| Formula | Symmetry | Method | Result |
|---|---|---|---|
| strontium magnesium copper arsenide Sr3Mg2Cu2As4 | P-3m1 | r2SCAN | electron Frohlich coupling 0.770; electron polaron binding 19 meV; electron polaron mass 0.73 m_e; hole Frohlich coupling 0.568; hole polaron binding 14 meV; hole polaron mass 0.35 m_e |
| Na3SbS3 | P213 | r2SCAN | electron Frohlich coupling 3.52; electron polaron binding 106 meV; electron polaron mass 3.9 m_e; mean longitudinal polar phonon 29 meV |
| Be2SnGeP4 | I-4 | r2SCAN | electron Frohlich coupling 0.164; electron polaron binding 7.2 meV; electron polaron mass 0.37 m_e; hole Frohlich coupling 0.156; hole polaron binding 6.9 meV; hole polaron mass 0.32 m_e |
| RhAsS | Pca21 | r2SCAN | electron Frohlich coupling 0.155; electron polaron binding 5.1 meV; electron polaron mass 0.54 m_e; mean longitudinal polar phonon 33 meV |
| carlfriesite (CaTe3O8) | - | r2SCAN | electron Frohlich coupling 1.82; electron polaron binding 116 meV; electron polaron mass 0.68 m_e; mean longitudinal polar phonon 63 meV |
| ZrSnO4 | I-4m2 | r2SCAN | electron Frohlich coupling 1.50; electron polaron binding 125 meV; electron polaron mass 0.66 m_e; hole Frohlich coupling 3.92; hole polaron binding 341 meV; hole polaron mass 8.5 m_e |
| cadmium zinc oxide CdZn2O3 | Cc | r2SCAN | electron Frohlich coupling 0.456; electron polaron binding 29 meV; electron polaron mass 0.14 m_e; hole Frohlich coupling 1.57; hole polaron binding 99 meV; hole polaron mass 2.2 m_e |
| Sc2SeS2 | Immm | r2SCAN | electron Frohlich coupling 1.05; electron polaron binding 46 meV; electron polaron mass 0.63 m_e; hole Frohlich coupling 0.882; hole polaron binding 39 meV; hole polaron mass 0.44 m_e |
| Bi4SnTe7 | P-3m1 | r2SCAN+rVV10 and r2SCAN | electron Frohlich coupling 0.335; electron polaron binding 4.8 meV; electron polaron mass 0.17 m_e; mean longitudinal polar phonon 14 meV |
| beta-NaFeO2-type LiGaSe2 | - | r2SCAN | electron Frohlich coupling 0.682; electron polaron binding 25 meV; electron polaron mass 0.33 m_e; hole Frohlich coupling 1.17; hole polaron binding 44 meV; hole polaron mass 0.95 m_e |
| In5As3S3 | Pmm2 | r2SCAN+rVV10 and r2SCAN | electron Frohlich coupling 0.356; electron polaron binding 8.1 meV; electron polaron mass 0.11 m_e; hole Frohlich coupling 0.718; hole polaron binding 17 meV; hole polaron mass 0.39 m_e |
| Na4B2O5 | C2/c | r2SCAN | electron Frohlich coupling 3.08; electron polaron binding 182 meV; electron polaron mass 1.0 m_e; hole Frohlich coupling 16.9; mean longitudinal polar phonon 57 meV |